First-principles data

According to r²SCAN+rVV10, a surface Zr atom (bonded to 6 O, and to Cl of the adsorbate; 1.5 Å below the adsorbate-free surface's top heavy atom; one of 2 alike) beside intact adsorbed MoOCl4 on monoclinic ZrO<sub>2</sub>(-111) hydroxylated to 4.5 bridged OH groups/nm² (0.75 nm⁻² coverage) (remark: a bond of the surface opens) has a shortest Zr–O bond length of 2.06 angstrom, a largest bond length d(Zr–O) of 2.34 angstrom and a Zr–Cl bond length to the adsorbate of 2.68 angstrom.